1. tetragonal Sr₂CuO₂(CO₃) (I4/m): r2SCAN net magnetic moment μ 0.0 μ_B/atom
2. orthorhombic MnFeGaO₄ (Imma): r²SCAN+U net magnetic moment μ 0.0 μ_B/atom; vs expt.: MnFeGaO4 (spinel, Fd-3m): saturation moment per atom = 0.0786 μB (slowly cooled)
3. rhombohedral iron orthosilicate (R3̄): r²SCAN+U net magnetic moment μ 0.0 μ_B/atom
4. GdOBr (P4/nmm): r²SCAN+rVV10 net magnetic moment μ 0.0 μ_B/atom
5. cubic triiron silicide (Fm3̄m): r2SCAN net magnetic moment μ 1.6 μ_B/atom; vs expt.: saturation moment per atom = 1.2 μB (DO3, extrapolated to 0 K)
6. cubic Cu₃MnSe₄ (P4̄3m): r2SCAN net magnetic moment μ 0.2 μ_B/atom
7. triclinic BaCr₂(P₂O₇)₂ (P1̄): r²SCAN+U net magnetic moment μ 0.0 μ_B/atom
8. Tl3VF6 (R-3m): r²SCAN+U net magnetic moment μ 0.2 μ_B/atom
9. BaPuO3 (Pnma): r2SCAN net magnetic moment μ 0.8 μ_B/atom
10. CoSb2O6 (P-31m): r²SCAN+U net magnetic moment μ 0.0 μ_B/atom
11. V2Ga5 (P4/mbm): r2SCAN net magnetic moment μ 0.0 μ_B/atom
12. V3S5 (P-1): r2SCAN net magnetic moment μ 0.6 μ_B/atom